Calculated properties

Within r²SCAN, a molybdenum interstitial (Moᵢ) in baddeleyite-type hafnium oxide (spin state with total moment 1 μB for defect charge +3 and 2 μB for defect charge +2, metastable form of the defect at charge +3) (remark: the host also self-traps holes; such values missed their lab check) is found to have an emission bandwidth at 0 K for hole capture by a center of charge +2 of 0.50 eV.

the MoBr⁺ + Br + 2e⁻ channel in electron ionization of gaseous MoBr₂ was studied in r2SCAN-D4//ωB97X-D3(BJ) (remark: not checked against measurements), where its thermochemical threshold at 0 K equals 11.60 eV.

CH3C(C)C(CH3)CHO adsorbed on Ru(10-15) was studied in rev-vdW-DF2 (remark: this method missed its lab check), where its ΔEf (vs. CH₄(g), H₂O(g), H₂(g)) equals 3.85 eV.

the gas-phase dissociative electron attachment e⁻ + InH2Ph → InHPh⁻ + H was studied in CCSD(T)//ωB97X-D3(BJ) (remark: not checked against measurements), where its thermochemical threshold at 0 K equals 1.39 eV.

The etch step NF3(g) → F (on 1 Ir) + NF2 (on 1 Ir) (NF3 breaking its N-F bond) on bare Ir(111) (1.02 nm² cell) was studied in r2SCAN+rVV10 (remark: not checked against measurements), where its energy barrier from the adsorbed state equals 0.10 eV, its transition state energy with respect to the separated reactants equals -0.38 eV, its reverse barrier equals 1.75 eV and its overall energy barrier (largest energy rise from any state to any later state) equals 0.10 eV.

Within r2SCAN + a Boltzmann size-effect model, the calcium rhodium germanide CaRh₂Ge₂ [I4/mmm] ((101) single crystal, in-plane transport perpendicular to [010], fully diffuse surface scattering (p = 0)) (remark: not checked against measurements; its bulk resistivity comes from a calculation that missed its lab check) is found to have a resistivity of a 5 nm wide square wire at 295 K of 35.4 μΩ·cm, a resistivity of a 10 nm wide square wire at 295 K of 22.6 μΩ·cm and a resistivity of a 20 nm wide square wire at 295 K of 16.0 μΩ·cm.

CH₄N₂S dissolved in water (singlet; ligand, in any protonation state: thiourea) was studied in B3LYP-D4/C-PCM with 12 explicit outer waters (remark: a structure keeps a stray imaginary mode), where its mean count of donated hydrogen bonds to outer-sphere water equals 2 and its average number of HBs accepted from the outer solvating waters equals 2.3.

Within PBE0-D3(BJ)//ωB97X-D3(BJ), the gas-phase dissociation AlMe2(NMe2) → AlMe(NMe2) + CH3 (remark: not checked against measurements) is found to have a bond dissociation energy (BDE) at 0 K of 3.42 eV.

Within HSE06, a Si vacancy near the SiO₂-covered polar faces of 4H-SiC (3.8 Å from the SiO₂/4H-SiC(000-1) interface (C face, interface 2), on the SiC side, site bonded to 4 C) (remark: one site in one model; a metastable level; the defect moves or rebonds away from this site; this method missed its lab check) is found to have a +1/-1 trap level above the valence band edge of 4H-SiC of 2.06 eV.

Within r2SCAN+rVV10, Ge-doped W(110) with 0.25 ML Ge substituted in the surface layer (remark: the added element's arrangement is assumed) is found to have a mean d-band energy of surface-layer W relative to the Fermi energy of -0.05 eV.

An In atom (with a share of the trapped electrons; neighbours O at 2.09, 2.20 and 2.22 Å; nearest metal Zn at 2.91 Å; 3.87 Å from the defect) at interstitial H (charge -1; as a hydroxyl; nearest metals Zn at 2.3 Å, Ga at 2.5 Å, Zn at 2.8 Å, Ga at 2.9 Å and Ga at 3.2 Å) in InGaZnO₄ (amorphous) was studied in LAK ΔSCF on r2SCAN geometries (remark: not checked against measurements; a learned potential made the glass; it may ionize in a larger cell; metals trap two of the electrons, and in HSE06 such forms are almost never as stable as charge +1; includes a lasting rearrangement of the glass; without the cell's charged background, about 0.2 eV higher per unit of positive charge), where its core-electron binding energy shift ΔCEBE of In 3d from the In mean in the defect-free film equals -0.74 eV.

Within RPBE//r2SCAN+rVV10, aniline adsorbed on disordered RuO2 layer on Ru(0001), with 3.8 OH per nm² (a model of ruthenium's native oxide) (1.57 nm² cell) (remark: not checked against measurements; its electronic state is in doubt; one patch of a glass that a learned potential made) is found to have a molecular E_ads, negative for exothermic adsorption of -0.33 eV.